1. HfZrO4 (HZO) (space group P21), silicon on the zirconium site, ordered alloy, chemical potentials referenced to the elemental phases: r²SCAN with HSE06 band edges (remark: not checked against measurements) defect formation energy at mid-gap 4.65 eV, stable charge state q at midgap E_F 0.00 e
2. ZnInGaO4 (indium gallium zinc oxide) (space group R3m), aluminum on the gallium site, chemical potentials referenced to the elemental phases: r²SCAN with HSE06 band edges (remark: not checked against measurements) defect formation energy at mid-gap -2.89 eV, stable charge state q at midgap E_F 0.00 e
3. ferroelectric orthorhombic hafnium oxide, interstitial molybdenum, chemical potentials referenced to the elemental phases: HSE06 (remark: a lower state may be missing; a hybrid suits this metal reservoir poorly; not checked against measurements) defect formation energy at mid-gap 5.21 eV, stable charge state q at midgap E_F 2 e, ΔE_f(q = +5) with the Fermi energy at the VBM -7.01 eV, ΔE_f(q = +4) with the Fermi energy at the VBM -5.63 eV, ΔE_f(q = +3) with the Fermi energy at the VBM -3.63 eV, ΔE_f(q = +2) with the Fermi energy at the VBM -0.86 eV
4. HfSiO4 (hafnium silicate) (space group I41/amd), interstitial potassium, chemical potentials referenced to the elemental phases: rev-vdW-DF2 with HSE06 band edges (remark: a lower state may be missing; not checked against measurements) defect formation energy at mid-gap 5.09 eV, stable charge state q at midgap E_F 1 e
5. rhombohedral molybdenum disulfide, boron on the sulfur site, site 3a, first shell 3 × Mo at 2.40 Å on average, μ_i = μ_i(elemental): rev-vdW-DF2 with HSE06 band edges (remark: not checked against measurements) defect formation energy at mid-gap 3.42 eV, stable charge state q at midgap E_F -1 e
6. rutile magnesium fluoride, arsenic on the fluorine site, chemical potentials referenced to the elemental phases: r²SCAN with HSE06 band edges (remark: not checked against measurements) defect formation energy at mid-gap 10.07 eV, stable charge state q at midgap E_F 1 e
7. zinc-blende AlP (space group F-43m), As on P's site, with the pure elements as reservoirs: r²SCAN with HSE06 band edges (remark: not checked against measurements) defect formation energy at mid-gap 0.29 eV, stable charge state q at midgap E_F 0.00 e
8. GaAl7N8 (space group Cm), interstitial Ni, an ordered alloy, with the pure elements as reservoirs: r²SCAN with HSE06 band edges (remark: a lower state may be missing; not checked against measurements) defect formation energy at mid-gap 5.12 eV, stable charge state q at midgap E_F 0.00 e
9. wurtzite cadmium selenide, titanium on the cadmium site, chemical potentials referenced to the elemental phases: HSE06 (remark: a hybrid suits this metal reservoir poorly; not checked against measurements) defect formation energy at mid-gap -1.19 eV, stable charge state q at midgap E_F 1 e, ΔE_f(q = +2) with the Fermi energy at the VBM -2.42 eV, ΔE_f(q = +1) with the Fermi energy at the VBM -1.98 eV, ΔE_f(q = 0) with the Fermi energy at the VBM -0.58 eV
10. β-Si3N4 (space group P63/m), H on N's site, on the 2c site with 3 Si neighbours at a mean 1.73 Å, with the pure elements as reservoirs: rev-vdW-DF2 with HSE06 band edges (remark: not checked against measurements) defect formation energy at mid-gap 5.13 eV, stable charge state q at midgap E_F 0.00 e
11. Dy2O3 (dysprosium oxide) (space group Ia-3), interstitial tantalum, chemical potentials referenced to the elemental phases: HSE06 (remark: a lower state may be missing; an unsure finite-size correction; a hybrid suits this metal reservoir poorly; the guest's 4f shell is frozen; not checked against measurements) defect formation energy at mid-gap 2.64 eV, stable charge state q at midgap E_F 5 e, ΔE_f(q = +5) with the Fermi energy at the VBM -11.04 eV
12. ferroelectric orthorhombic zirconia, nickel on the zirconium site, chemical potentials referenced to the elemental phases: rev-vdW-DF2 with HSE06 band edges (remark: not checked against measurements) defect formation energy at mid-gap 8.57 eV, stable charge state q at midgap E_F -2 e
13. zinc-blende BP (space group F-43m), Sn on B's site, with the pure elements as reservoirs: r²SCAN with HSE06 band edges (remark: not converged with the cell's size; not checked against measurements) defect formation energy at mid-gap 4.98 eV, stable charge state q at midgap E_F 1 e
14. CuAu-ordered GaAlAs2 (space group P-4m2), zirconium on the aluminum site, ordered alloy, chemical potentials referenced to the elemental phases: r²SCAN with HSE06 band edges (remark: not checked against measurements) defect formation energy at mid-gap 0.81 eV, stable charge state q at midgap E_F 1 e
15. hexagonal boron nitride, interstitial manganese, chemical potentials referenced to the elemental phases: r²SCAN+rVV10 with HSE06 band edges (remark: a lower state may be missing; not checked against measurements) defect formation energy at mid-gap 3.38 eV, stable charge state q at midgap E_F 1 e
16. GeSi3 (space group P-4m2), titanium on the silicon site, ordered alloy, 2g site coordinated by 2 Si and 2 Ge (mean distance 2.38 Å), elemental reservoirs: rev-vdW-DF2 with HSE06 band edges (remark: not checked against measurements) defect formation energy at mid-gap 1.95 eV, stable charge state q at midgap E_F 0.00 e